Simulation summary

Q: What does r2SCAN+rVV10 give for La6Bi2Sb3Se (C2/m, No. 12)?
A: The G is 33.5 GPa, the elastic modulus is 84.3 GPa, the Poisson ratio is 0.26, the ρ is 6.86 g/cm^3, the bulk modulus is 58.3 GPa and the universal anisotropic index is 1.6.

Q: What does r²SCAN give for Zr5RuSb3 (P63/mcm)?
A: The G is 39.7 GPa, the elastic modulus is 107 GPa, the Poisson ratio is 0.35, the ρ is 7.98 g/cm^3, the bulk modulus is 118 GPa and the universal anisotropic index is 0.67.

Task: estimate the r²SCAN result for Pd4Pt3In (C2/m, No. 12).
Answer: Pd–Pt nearest-neighbor distance 2.76 Å and Pd–In nearest-neighbor distance 2.79 Å

Q: What does r²SCAN give for Pd2Cu9Au (P4/mmm, No. 123)?
A: The interband part of Im ε(ω) at a photon energy of 3 eV is 8.8 and the interband part of Im ε(ω) at a photon energy of 5 eV is 5.2.